Simulation summary

Crystal & Case & Theory & Remark & Result \\
\hline
bare MgO (100) substrate & surface Mg atom (bonded to 5 O; 2.2 Å below the adsorbate-free surface's top heavy atom) beside the adsorbed product of the step Si2Cl6 → SiCl3* + SiCl3* (SiCl3 = trichlorosilyl), θ = 0.71 nm⁻² & PBEsol ΔSCF on r2SCAN+rVV10 geometries & its lab check passed, but had no case like this; the product may have lower forms & Mg 2p3/2 binding energy shift relative to the substrate peak 0.47 eV \\
bare anatase TiO2(101) & Mg atom (bonded to 2 C, and to 2 O of the surface) of intact adsorbed MgCp2, coverage 0.86 per nm² & PBEsol ΔSCF on r2SCAN+rVV10 geometries & not checked against measurements; partly dissociated, with a bond stretched by over 18% & Mg 2p3/2 BE shift referenced to Mg bonded to 10 C in the free bis(cyclopentadienyl)magnesium molecule -0.99 eV \\